DFT results

DFT (PBEsol) run on AlB2-type zirconium diboride (P6/mmm, #191) (remark: without LO-TO splitting) finished: highest-frequency Γ mode without LO–TO splitting = 789 cm-1